Within LDA+U, a (001) slab of K2PuCl6 [C2/m] (t_film = 12.0 Å) (remark: doubtful: it includes the strain energy of another functional's geometry) is found to have a surface energy per unit area of 0.1 J m⁻².

Within r2SCAN meta-GGA, a (001) slab of Na5GaGe2 [P21/m] (t_film = 8.1 Å) is found to have a surface energy per unit area of 0.3 J m⁻².

The (100) surface of CoPtNi2 [I-4m2] (9.0 Å film) was studied in HSE06 hybrid DFT (remark: doubtful: it includes the strain energy of another functional's geometry), where its surface energy per unit area equals 1.7 J m⁻².

A (100) slab of ordered Rb0.5Li0.5Cl [Cmcm] (t_film = 10.2 Å) was studied in r2SCAN+D4+SOC (remark: doubtful: it includes the strain energy of another functional's geometry), where its surface energy per unit area equals 0.3 J m⁻².

The (100) surface of AcOBr [P4/nmm] (8.5 Å film) was studied in MACE-MPA-0 (machine-learned potential), where its surface energy per unit area equals 0.6 J m⁻².

Within HSEsol+SOC, the (100) surface of BaAu3Si [I4mm] (9.3 Å film) (remark: doubtful: it includes the strain energy of another functional's geometry) is found to have a surface energy per unit area of 0.8 J m⁻².

Within PET-MAD-S 1.6 (machine-learned potential), a (110) slab of TlInF3 [C2/m] (t_film = 8.4 Å) is found to have a surface energy per unit area of 0.2 J m⁻².

A (001) slab of stannous sulfide [P4/nmm] (t_film = 11.8 Å) was studied in DFT-LDA (remark: doubtful: it includes the strain energy of another functional's geometry), where its surface energy per unit area equals 0.2 J m⁻².

Within vdW-DF-cx, a (001) slab of VSnS4 [P21/c] (t_film = 12.4 Å) (remark: doubtful: it includes the strain energy of another functional's geometry) is found to have a surface energy per unit area of 0.5 J m⁻².

Within vdW-DF3-opt2, the (001) surface of La2NiAu2 [C2/m] (10.5 Å film) (remark: doubtful: it includes the strain energy of another functional's geometry) is found to have a surface energy per unit area of 1.0 J m⁻².

Within optB88-vdW, the (100) surface of KAuBr3 [C2/m] (10.8 Å film) (remark: doubtful: it includes the strain energy of another functional's geometry) is found to have a surface energy per unit area of 0.3 J m⁻².

Within EAM (force field), the (001) surface of Co2PtNi2 [C2/m] (4.0 Å film) is found to have a surface energy per unit area of 2.5 J m⁻².

The (110) surface of TiRuRhZn [F-43m] (10.6 Å film) was studied in r2SCAN meta-GGA, where its surface energy per unit area equals 2.1 J m⁻².

Within PET-OMAD-S (machine-learned potential), the (010) surface of TaW2Mo4 [Cm] (4.7 Å film) is found to have a surface energy per unit area of 3.7 J m⁻².

Within vdW-DF3-opt2, a (11-20) slab of Rb2LiCoCl6 [P-3m1] (t_film = 6.8 Å) (remark: doubtful: it includes the strain energy of another functional's geometry) is found to have a surface energy per unit area of 0.3 J m⁻².

Within DFT (PBEsol), a (110) slab of Hf6N5 [C2/m] (t_film = 4.6 Å) is found to have a surface energy per unit area of 2.5 J m⁻².